Computed values

[DFT (PBEsol)] HfTa₂Mo₃C₆ (Pm): volume = 11 Å3/atom
[DFT (PBE)] FeCo₄ (I4/mmm), neutral V_Fe defect, in the cobalt-rich limit, using a cell of 25 atoms: E_f = 1.8 eV
[PBEsol+D3(BJ)] Na₃AlGeSe (0 1 0) (Ima2), 20.6 Å thick film: ionization potential = 2.1 eV
[DFT (PBE)] HfFeSi (0 1 0) (Pnma), 3.9 Å thick film (remark: doubtful): calculated VBM–CBM gap = 0.0 eV
[DFT (PBEsol)] Re₃N (P6̄m2): volume = 12 Å3/atom
[GLLB-SC] CdI2-type MgI₂ (P3̄m1): harmonic mean of the directional hole effective masses = 0.783 m0
[r²SCAN+D3(BJ)] SnSTe (P3m1), sheet, 5 layers: mean density of states in a window of roughly ±0.2 eV centred on EF = 0.233 states/eV per atom
[DFT (PBE)] geversite (PtSb₂), Sn_Sb defect, 1 in every 16 substituted: lattice constant a = 6.549 angstrom, ⟨d⟩ from the doped site to its 4 NNs = 2.759 angstrom, change in average atomic volume = 0.098 %
[DFT (PBE)] FePtSi₄ (112̄0) (R3̄m), 3.8 Å thick film (remark: doubtful: it includes the strain energy of another functional's geometry): E_surf = 1.3 J/m²
[HSE06+D3(BJ)-ATM] LaYAl₂O₆ (R32), Ge_Al defect, 1 in every 8 substituted (remark: doubtful): total spin magnetic moment of the cell = 0.250 Bohr magnetons, largest local spin magnetic moment μ_spin = 0.015 Bohr magnetons
[DFT (PBEsol)] Si₃GeN₄O₂ (P1): density ρ = 3.275 g cm⁻³, mean nearest-neighbour distance = 1.684 angstrom, lattice constant a = 4.927 angstrom, lattice parameter b = 5.303 angstrom, lattice constant c = 5.316 angstrom, mean separation ⟨d⟩ between germanium and its 4 closest neighbors = 1.811 angstrom
[MACE-MPA-0 (machine-learned potential)] Ga₂PAs (R3m), C_As defect (site 1 of 2), 1 in every 8 substituted: substitution energy = 2.3 eV
[optB88-vdW] WMoO₆ (Pm), atomically thin sheet, 2-layer slab (remark: doubtful): CBM depth below vacuum = 8.3 eV
[GFN1-xTB (tight binding)] Nb₂SSe₃ (P6̄m2): mean density of states in a window of roughly ±0.4 eV centred on EF = 1.061 states/eV per atom
[DFT (r2SCAN)] LaNiBN (1 0 0) (P4/nmm), 5.6 Å thick film: calculated VBM–CBM gap = 0.0 eV [experiment: bulk LaNiBN (P4/nmm): band gap = 0 eV (a metal, no gap)]
[r²SCAN+SOC] Zn6Se2STe3 (P31m): E_f = -0.7 eV atom⁻¹